Q: What does ωB97X-D3(BJ) give for the transition state for the gas-phase protolysis reaction SiH2Cl2 + HCOOH → SiH2ClOCHO + HCl (along the singlet reaction coordinate)?
A: The breaking Si–Cl bond length is 2.27 angstrom, the Mayer bond order of the breaking Si–Cl bond is 0.78, the breaking H–O bond length is 1.01 angstrom, the Mayer bond order of the breaking H–O bond is 0.82, the interatomic distance R(Si-O) of the incipient bond is 1.91 angstrom and the MBO(Si···O) for the bond being formed is 0.58.

Task: estimate the PBEsol ΔSCF on r²SCAN+rVV10 geometries result for a C atom (in C5H3F6O2; bonded to 2 C and O) of reacted hexafluoroacetylacetone (enol) (turned into C5H3F6O2 (with H from the slab, on Si)) on (100)-oriented Si0.5Ge0.5 in the 2×1 dimer reconstruction with one chemisorbed H at every dimer atom (coverage = 0.82/nm2) (remark: its lab check passed, but had no case like this; one random arrangement of the alloy; other products may be lower).
Answer: C 1s binding energy (referenced to the vacuum level of the adsorbate-free surface, calibrated to one measured line) 291.56 eV

Q: What does r²SCAN-D4//PBE0-D3(BJ) give for the gas-phase reaction SiMe3(OPh) → SiMe3 + OPh (remark: not checked against measurements)?
A: The bond-breaking enthalpy at 298 K is 392.9 kJ mol⁻¹.

Task: estimate the B3LYP-D4/C-PCM with no outer waters result for [IrCl6]³⁻ dissolved in water (singlet with an octahedral ligand arrangement).
Answer: maximum harmonic frequency ω_max 285 1/cm

Q: What does r²SCAN+rVV10//rev-vdW-DF2 give for the surface reaction SiHF2* → SiHF* + F* on the Si-terminated IrSi(011) surface (axes b < a < c) (remark: not checked against measurements)?
A: The ΔE_rxn (species adsorbed separately) is -0.27 eV.

Task: estimate the B2GP-PLYP-D3(BJ)//ωB97X-D3(BJ) result for the gas-phase dissociative ionization e⁻ + EtPO3H2 → PO(OH)2⁺ + C2H5 + 2 e⁻ (parent molecule: ethylphosphonic acid) (remark: not checked against measurements).
Answer: 0 K thermochemical threshold energy 11.85 eV

Task: estimate the B2GP-PLYP-D3(BJ)//ωB97X-D3(BJ) result for the gas-phase ion-pair formation e⁻ + SnCl2(thf) → SnCl(thf)⁺ + Cl⁻ + e⁻ (thf: tetrahydrofuran) (remark: not checked against measurements).
Answer: 0 K thermochemical threshold energy 6.42 eV

Task: estimate the detailed balance with unit sticking on RPBE//rev-vdW-DF2 result for IrF6 adsorbed on Al/Ir-terminated IrAl(110) (remark: the same calculation in rev-vdW-DF2 missed its lab check on binding energies; the surface itself rearranges; some starts fell apart, so it may be short-lived).
Answer: log10(k_des/s⁻¹) at 200 °C -10.1, log10(k_des/s⁻¹) at 300 °C -5.4 and log10(k_des/s⁻¹) at 400 °C -2.2

Q: What does rev-vdW-DF2 give for Nb(CH3)3Cl adsorbed on Si-terminated NbSi2(10-12) (remark: this method missed its lab check; some starts fell apart, so it may be short-lived)?
A: The formation energy referenced to solid Nb and gas-phase CH4, HCl and H2 is 0.39 eV.

Task: estimate the harmonic transition-state theory on r²SCAN+rVV10//rev-vdW-DF2 result for CH2CHCH* → CHCHCH* + H* on Al/Rh-terminated RhAl(110) (remark: the same calculation in rev-vdW-DF2 missed its lab check on barriers).
Answer: log10 of the forward rate coefficient in s⁻¹ at 200 °C 8.1, log10 of the forward rate coefficient in s⁻¹ at 300 °C 9.0, log10 of the forward rate coefficient in s⁻¹ at 400 °C 9.6 and log10 of the reverse rate constant in s⁻¹ at 300 °C, per site at unit coverages 8.3

Task: estimate the r²SCAN + SOC result for Ca6Ag16N (Im-3m) (r2SCAN structure).
Answer: Sharvin conductance per unit area through the (001) plane 0.285 ×10¹⁵ S/m², Sharvin conductance per unit area through the (110) plane 0.275 ×10¹⁵ S/m² and Sharvin conductance per unit area through the (111) plane 0.278 ×10¹⁵ S/m²

Q: What does RPBE on r²SCAN geometries give for vacancy-mediated Ru diffusion in cubic W (Im-3m, #229) (substituting for W, as a complex with a vacant W site) (remark: the same calculation in r2SCAN missed its lab check on differences between solutes)?
A: The Q with thermal equilibrium vacancies is 4.35 eV and the activation energy of diffusion at a fixed vacancy concentration is 1.11 eV.

Q: What does r2SCAN give for an O atom (bonded to 2 Ga and 1 Zn; 3.28 Å from the defect) at interstitial H (charge -1; as a hydroxyl; nearest metals Ga at 2.4 Å, In at 2.4 Å, Ga at 2.6 Å, Ga at 2.7 Å and Ga at 3.3 Å) in a-InGaZnO (In:Ga:Zn = 1:4:1) (remark: such values missed their lab check; a learned potential made the glass; metals trap two of the electrons, and in HSE06 such forms are almost never as stable as charge +1; includes a lasting rearrangement of the glass; the sign means little, as η is near 1)?
A: The electric quadrupole coupling constant C_Q of the O-17 nucleus is 3.38 MHz and the EFG asymmetry parameter η is 1.

Task: estimate the DD-r²SCAN result for the Co_Zn defect in ZnO (charge-state-specific ground-state geometry) (remark: not checked against measurements).
Answer: relaxation volume for q = +1, EF at the VBM 1.1 Å³, ΔV_rel (q = +1, EF = EC) 3.5 Å³, change in formation energy per unit tensile biaxial strain in the (001) plane for charge state +1 with the Fermi level at the valence band maximum -28 meV/%, strain derivative of the defect formation energy for uniaxial stress along [100] (tensile strain positive), charge state +1, EF at the VBM, minimum over defect orientations -11 meV/% and maximum strain derivative of the defect formation energy over orientations, uniaxial tension along [100], charge state +1, Fermi level at the VBM -1 meV/%

Task: estimate the r2SCAN result for a free-standing 1.18 nm thick (001) film of NbAs (I41md) (8 atomic layers, unlike faces with the top one Nb-terminated, with 8.3 F atoms/nm² adsorbed in an ordered layer on the top face, 300 K, current along the less conductive in-plane <100> axis, by projection on atomic spheres).
Answer: G_layer/G_total (ballistic, layer 6 from the top, As) 2.8 %, G_layer/G_total (ballistic, layer 7 from the top, Nb) 17.9 % and G_layer/G_total (ballistic, layer 8 from the top, As) 16.7 %

Task: estimate the r²SCAN+rVV10 result for a shorted capacitor of polar (Pca21) Hf0.5Zr0.5O2 (001) between NbN(110) electrodes (8 cation planes thick, ordered alloy, rock-salt NbN strained to fit the film, abrupt single-domain model, polarization counted from cubic fluorite, planes counted from the interface that the polarization points away from) (remark: not checked against measurements).
Answer: mean QTAIM charge of the cations in cation plane 7 2.65 e and mean QTAIM charge of the cations in cation plane 8 2.48 e

Task: estimate the r²SCAN + SOC + Boltzmann transport with a constant mean free path result for Rh3Te2 (Cmcm) (r2SCAN structure, axes a < c < b) (remark: not checked against measurements).
Answer: transverse orbital magnetoresistance ratio averaged over three axes for field times mean free path of 100 T nm 3.2 %, transverse orbital magnetoresistance ratio averaged over three axes for field times mean free path of 1000 T nm 62 %, three-axis-averaged longitudinal orbital magnetoresistance at Bλ = 100 T·nm 1.2 % and three-axis-averaged longitudinal orbital magnetoresistance at Bλ = 1000 T·nm 17 %

Q: What does r²SCAN+rVV10 give for a pair of In2S3 monolayers isostructural with α-In2Se3 and stacked fourfold side to fourfold side as AcBbA (lower) and BcCaB (upper) (stacking listed bottom to top, anions in uppercase) (remark: not checked against measurements; a layer's own planes slip at some shifts, so it may keep its form only by symmetry)?
A: The d_int (distance between the layers' facing atomic planes) is 3.029 angstrom, the electrostatic potential offset between vacuum plateaus (top minus bottom) is 19.6 mV, the wavenumber of the rigid-layer shear mode is 14.8 1/cm, the rigid-layer LBM frequency is 25.4 1/cm, the ⟨φ⟩_top − ⟨φ⟩_bottom (layer averages of the electrostatic potential at the atoms) is 18.8 mV and the transferred electron density Δn (bottom layer → top layer) is -0.02 ×10¹² cm⁻².

Task: estimate the r2SCAN result for W substituting for Ti at the (113) twin boundary in C54 TiSi2 (1.4 solute atoms per nm², with a the shortest axis and c the longest) (remark: not checked against measurements; the solute's site lies off the boundary plane).
Answer: segregation energy relative to the equivalent site in bulk TiSi2 (negative if bound), most stable site 0.02 eV

Task: estimate the r²SCAN+rVV10 result for cation-codoped polar orthorhombic ZrO2 containing Gd (6.25% of cation sites) and Nb (6.25% of cation sites) (zero external stress, single Zr28Gd2Nb2O64 SQS cell, concerted ferroelectric switching via tetragonal geometry) (remark: not checked against measurements).
Answer: energy barrier to polarisation reversal, ΔEb 28.8 meV per formula unit, ΔE(reversed − initial), same dopant site occupancy -3.8 meV per formula unit and half the switched polarization along c 53.0 μC cm⁻²

Q: What does scalar-relativistic PBE0 give for an isolated system of one neutral ruthenium atom and one neutral iodine atom (lowest state found, E(AB) − E(A) − E(B)) (remark: not checked against measurements)?
A: The interaction energy at a separation of 1.4 Å is 47.77 eV, the interaction energy at a separation of 1.5 Å is 30.34 eV, the interaction energy at a separation of 1.6 Å is 18.71 eV, the interaction energy at a separation of 1.8 Å is 5.806 eV, the interaction energy at a separation of 2 Å is 0.257 eV and the interaction energy at a separation of 2.2 Å is -1.986 eV.

Q: What does transition-state theory on optB88-vdW//r²SCAN+rVV10 give for the reaction MoCl5 → MoCl4* + Cl* at a full inhibitor layer of phenol (bound by phenol + OH* → C6H5O* + H2O; 3.6 per nm²), less one molecule per cell, on OH-terminated amorphous Al2O3 (7.2 OH nm⁻²) (1.11 nm² supercell, gas pressure 10 Pa) (remark: not checked against measurements; from a constrained structure, not a true saddle; one patch of a glass that a learned potential made; the slab has a lower form; with estimated vibrations)?
A: The log10 of the surface reaction rate constant relative to the adsorbed state, k in s⁻¹, T = 400 °C is 1.2.

Task: estimate the r²SCAN+rVV10//rev-vdW-DF2 result for the reaction Al(CH3)F* → Al(CH3)* + F* on Al-terminated RuAl(100) (remark: this method puts whole depositions too far uphill).
Answer: ΔE_rxn (species adsorbed separately) 0.94 eV

Task: estimate the LDA result for wz-AlN:Ca,Hf with 16.7% Ca and 16.7% Hf as percentages of all cation sites (zero pressure, one Al32Ca8Hf8N48 SQS) (remark: not checked against measurements).
Answer: cell parameter a 3.277 angstrom and cell parameter c 5.084 angstrom

Q: What does PBEsol (partly with r²SCAN force constants) + T-matrix and Boltzmann transport give for the Be_Si defect in zinc-blende SiC (defect charge -1, spin moment 1 μB, 1×10²⁰ defects per cm³, phonon-electron scattering not included) (remark: the same calculation in r2SCAN missed its lab check on dopants that give free carriers; the defect's scattering is probably a little low; leaves out scattering by the defect's spin or reorientation; may not be converged in the phonon mesh; from a small supercell, whose images affect the defect strongly; sensitive to a small gap between the defect's levels)?
A: The lattice thermal conductivity κL at 200 K is 424 W m⁻¹ K⁻¹, the lattice thermal conductivity κL at 400 K is 209 W m⁻¹ K⁻¹ and the lattice thermal conductivity κL at 600 K is 143 W m⁻¹ K⁻¹.

Q: What does r2SCAN give for an O atom (neighbours Ga at 1.86 Å (which has 3 O), Zn at 2.04 Å (5 O), Zn at 2.05 Å (4 O), Zn at 2.06 Å (5 O); 2.8 Å from the defect) at an O vacancy (charge +1; the missing O was bonded to 2 In and 1 Ga; nearest metals Ga at 1.8 Å, In at 2.4 Å, In at 3.0 Å, Zn at 3.1 Å and In at 3.4 Å) in amorphous InGaZnO4 of low density (5.53 g/cm³) (remark: a learned potential made the glass; it may ionize in a larger cell; this form is never the stable one in HSE06)?
A: The spin-up minus spin-down s-electron count in the atomic PAW sphere is 0.009 electrons and the p spin population ρp inside the atom's PAW sphere is 0.064 electrons.

Task: estimate the harmonic transition-state theory on RPBE//rev-vdW-DF2 result for the Langmuir–Hinshelwood step cyclo[C(CHCH3)CHCHCHCH](a) + O(a) → cyclo[C(CHCH2)CHCHCHCH](a) + OH(a) over Ir(211).
Answer: log10 k_fwd (s⁻¹ per site, unit coverages) at 200 °C 0.8, log10 k_fwd (s⁻¹ per site, unit coverages) at 300 °C 3.0, log10 k_fwd (s⁻¹ per site, unit coverages) at 400 °C 4.5 and log10 of the reverse rate constant in s⁻¹ at 300 °C, per site at unit coverages 1.0

Q: What does TASK give for an O vacancy near the interface of SiO2 on the polar faces of 4H-SiC (2.5 Å into the amorphous SiO2 from interface 2, the C face, (000-1), of 4H-SiC against SiO2, at a site bonded to 2 Si) (remark: one site in one model; a metastable level in HSE06; the same calculation in HSE06 missed its lab check)?
A: The ε(+2/+1) − E_VBM, 4H-SiC is 0.53 eV.

Task: estimate the rev-vdW-DF2 result for the reaction Ti(N(CH3)2)N* → Ti(N(CH3)2)* + N* on N/Ti-terminated TiN(100) (remark: this method missed its lab check).
Answer: activation barrier relative to the adsorbed reactant 3.22 eV

Q: What does PBE0-D3(BJ) on r²SCAN+rVV10 geometries give for the reaction La-O + H2O → La-OH + H-O of one molecule with one La-O bond in La2Si2O7 in non-crystalline form (attack at La 7-fold coordinated by O, leaving O 3-fold coordinated by La at 109° and 110° to the reacting bond, one 2.36 Å bond chosen for low product energy) (remark: a learned potential made the glass; the molecule falls apart with no barrier; the attacked bond doesn't fully break)?
A: The theoretical Eg(Γ) of the product cell is 6.82 eV.

Q: What does transition-state theory on r²SCAN+rVV10 with PBEsol's prefactor give for a single Ru adatom at a type-A step edge (square microfacet) of Ru(0001) with every third edge atom replaced by Ti (remark: this method missed its lab check on barriers; the adatom is metastable, as it's lower once it enters or rearranges the surface; the slab's magnetism may be an artefact; the added element's arrangement is assumed)?
A: The intralayer hop rate per path on the terrace, 25 °C is 1500 s⁻¹, the intralayer hop rate per path on the terrace, 100 °C is 120000 s⁻¹, the intralayer hop rate per path on the terrace, 250 °C is 1.6e+07 s⁻¹ and the intralayer hop rate per path on the terrace, 400 °C is 2.4e+08 s⁻¹.

Task: estimate the PBEsol result for Ti-doped orthorhombic Pbcn HfO2 with 12.5% of cation sites doped (zero pressure, one Hf28Ti4O64 SQS) (remark: not checked against measurements).
Answer: energy referenced to the polar Pca21 structure 25.1 meV per formula unit